zinc-blende indium phosphide [No. 216], In self-interstitial (In_i), charge +2, spin 1/2, about Td symmetry, nucleus: P with 4 In at 2.52 to 2.57 Å, 4.96 Å from the atom with the most spin, mean of 12 alike; PBEsol on HSE06 geometries (remark: the isotropic part lacks core polarization; in a test radical the isotropic part was over 25% off the all-electron value); isotropic ³¹P hyperfine coupling a 9.37 MHz; axial ³¹P hyperfine coupling b (A∥ = a + 2b) 0.99 MHz
zinc-blende gallium phosphide, vacancy-vacancy pair (Vac_Ga–Vac_P), charge +2, spin 1, about Cs symmetry, nucleus: P with 4 Ga at 2.36 to 2.37 Å, 7.63 Å from the atom with the most spin, mean of 2 alike; DD-PBE0 on HSE06 geometries (remark: the isotropic part lacks core polarization); isotropic ³¹P hyperfine coupling a 13.1 MHz; axial ³¹P hyperfine coupling b (A∥ = a + 2b) 6.88 MHz